DFT results

Task: estimate the scalar-relativistic r2SCAN result for a free pair of neutral cobalt and silver atoms (lowest electronic state found, positive if the Ag end is positive).
Answer: net electric dipole at a pair distance of 1.3 Å -0.19 D, net electric dipole at a pair distance of 1.4 Å -0.54 D, net electric dipole at a pair distance of 1.5 Å -0.62 D, net electric dipole at a pair distance of 1.6 Å -0.52 D, net electric dipole at a pair distance of 1.8 Å -0.51 D and net electric dipole at a pair distance of 2 Å -0.49 D

Q: What does ωB97M-V without VV10//ωB97X-D3(BJ) give for gaseous ZrCl4(NHMe2) (name: tetrachloro(dimethylamine)zirconium)?
A: The total dipole moment is 5.87 D.

Q: What does rev-vdW-DF2 give for gaseous In(C7H14NOS)3 (C7H14NOS has SMILES CC(C)N(C(=O)[S-])C(C)C) (from the crystal with space group P-1, 2 formula units per primitive cell)?
A: The total dipole moment is 2.19 D, the smallest harmonic vibrational wavenumber ν̃_min is 9 cm⁻¹, the mean r(In–O) is 2.269 Å and the mean r(In–S) is 2.568 Å.

Task: estimate the PBE0-D3(BJ) result for gaseous InCl(OiPr)2.
Answer: permanent dipole moment 2.37 D, highest occupied molecular orbital (HOMO) energy -7.77 eV, calculated HOMO-LUMO energy gap 5.88 eV, E_ZPE 516.0 kJ mol⁻¹, standard entropy S° at 298 K 503 J/(mol K) and harmonic wavenumber of the most intense infrared absorption 999 cm⁻¹

Task: estimate the scalar-relativistic r2SCAN result for a free pair of neutral potassium and manganese atoms (lowest electronic state found, positive if the Mn end is positive).
Answer: net electric dipole at a pair distance of 0.5 Å -2.59 D, net electric dipole at a pair distance of 0.6 Å 2.45 D, net electric dipole at a pair distance of 0.7 Å 3.15 D, net electric dipole at a pair distance of 0.8 Å 2.28 D, net electric dipole at a pair distance of 0.9 Å 1.44 D and net electric dipole at a pair distance of 1 Å 1.33 D

Task: estimate the ωB97M-V without VV10//ωB97X-D3(BJ) result for gaseous NiCpF (name: (cyclopentadienyl)fluoronickel).
Answer: total dipole moment 3.69 D

Q: What does PBE0-D3(BJ) give for gaseous HfCl(NH2)3?
A: The permanent dipole moment is 2.72 D, the highest occupied molecular orbital (HOMO) energy is -7.42 eV, the calculated HOMO-LUMO energy gap is 6.85 eV, the E_ZPE is 197.5 kJ mol⁻¹, the standard entropy S° at 298 K is 399 J/(mol K) and the harmonic wavenumber of the most intense infrared absorption is 464 cm⁻¹.

Task: estimate the ωB97M-V without VV10//ωB97X-D3(BJ) result for gaseous MoHCl (name: chlorohydridomolybdenum).
Answer: total dipole moment 3.79 D